Task: estimate the DFT-PBEsol result for SrBaS2O6 in R-3.
Answer: energy of formation -2.19 eV per atom

Q: What does DFT-HSE06 give for MoLaO4 in C2/c?
A: The energy of formation is -2.71 eV per atom.

Q: What does MS1 give for SnBaF4 in P4/mmm?
A: The energy of formation is -2.99 eV per atom.

Task: estimate the OFR2 result for AuRbCsF6 in Cm (remark: doubtful: it includes the strain energy of another functional's geometry).
Answer: energy of formation -1.87 eV per atom

Task: estimate the DFT-r2SCAN result for Cu3BaB2 in P6/mmm.
Answer: energy of formation 0.34 eV per atom

Task: estimate the optB86b-vdW result for SnCu4SiS6 in Cm.
Answer: energy of formation -0.48 eV per atom

Q: What does PET-OMat-S (machine-learned potential) give for SrNiLiGa in R3m?
A: The energy of formation is -0.29 eV per atom.

Task: estimate the WC result for Pd2LuGe2 in I4/mmm (remark: doubtful: it includes the strain energy of another functional's geometry).
Answer: energy of formation -0.73 eV per atom

Q: What does r²SCAN+SOC give for Pb4Mg2S5Se in Pmm2?
A: The energy of formation is -0.86 eV per atom.

Q: What does DFT-r2SCAN give for LaNiAl3 in I-4m2?
A: The energy of formation is -0.45 eV per atom.

Task: estimate the AM05 result for Zn2YSbO6 in R3 (remark: doubtful: it includes the strain energy of another functional's geometry).
Answer: energy of formation -1.91 eV per atom

Task: estimate the MACE-MPA-0 (machine-learned potential) result for Ca3LaFe4C4 in I4mm.
Answer: energy of formation -0.16 eV per atom

Q: What does LAK give for GaNi2Ag in P4/mmm (remark: doubtful: it includes the strain energy of another functional's geometry)?
A: The energy of formation is 0.07 eV per atom.

Task: estimate the WC result for Ga2CuNaO4 in P-6m2.
Answer: energy of formation -1.51 eV per atom

Q: What does rVV10 give for TaSnS3Te in P3m1?
A: The energy of formation is -0.58 eV per atom.

Q: What does DFT-r2SCAN give for In2Ga2BN5 in Imm2?
A: The energy of formation is -0.22 eV per atom.

Task: estimate the MACE-MPA-0 (machine-learned potential) result for Ge3Si2 in I4_1/amd.
Answer: energy of formation 0.01 eV per atom

Task: estimate the MACE-MPA-0 (machine-learned potential) result for Al4Ti in I4/m.
Answer: energy of formation -0.26 eV per atom

Task: estimate the DFT-r2SCAN result for TaTiVO6 in P4_2nm.
Answer: energy of formation -3.07 eV per atom

Task: estimate the DFT-PBEsol result for ScLi2NaP2 in P-3m1.
Answer: energy of formation -0.85 eV per atom

Q: What does DFT-PBEsol give for Be4MgSSe4 in I-4m2?
A: The energy of formation is -0.89 eV per atom.

Task: estimate the mBEEF result for Bi3ScSe4Cl4 in Cm (remark: doubtful: it includes the strain energy of another functional's geometry).
Answer: energy of formation -1.03 eV per atom

Task: estimate the MS1 result for SnAgCuBeTe4 in I-4.
Answer: energy of formation -0.19 eV per atom

Q: What does DFT-r2SCAN give for LuYLi6As4 in C2/m?
A: The energy of formation is -1.14 eV per atom.

Measurements on SrBr2 (P4/n) find a formation enthalpy of -717.6 kJ/mol (298 K).
Task: estimate the TM result for SrBr2 in Pnma.
Answer: energy of formation -2.38 eV per atom

Q: What does DFT (LDA) give for SnGeSi2O8 in Immm?
A: The energy of formation is -2.46 eV per atom.

Q: What does DFT-r2SCAN give for Nb2Os3Sn2 in R3m?
A: The energy of formation is -0.16 eV per atom.

Q: What does BEEF-vdW give for KFrI2 in R-3m?
A: The energy of formation is -1.70 eV per atom.

Q: What does mBEEF give for Ag4BrCl3 in Amm2?
A: The energy of formation is -0.60 eV per atom.

Task: estimate the DFT-PBEsol result for Zr2Ti3MoC6 in P4/mmm.
Answer: energy of formation -0.70 eV per atom

Task: estimate the PET-MAD-S 1.6 (machine-learned potential) result for Zn2MgS2Se in I-4m2.
Answer: energy of formation -1.18 eV per atom

Q: What does SCAN give for Pt3CoSi8 in Pm-3m (remark: doubtful: it includes the strain energy of another functional's geometry)?
A: The energy of formation is -0.57 eV per atom.